First-principles data

[r²SCAN molecular dynamics] initially bare Al(110), then modified (added O: 1.1 per nm²), recoil ejection of Al from the surface, kick along the outward normal to the Al atom, which has 6 Al-Al and 1 Al-O bonds to the surface and lies 0.43 Å below the highest atom, 0.90 nm² cell at 0 K, one trajectory after a recoil of 5.551 eV: E_kin,⊥ of the Al atom at 73.67 fs = 1.21 eV, E_kin,⊥ of the Al atom at 91.44 fs = 0.91 eV, E_kin,⊥ of the Al atom at 112.44 fs = 0.71 eV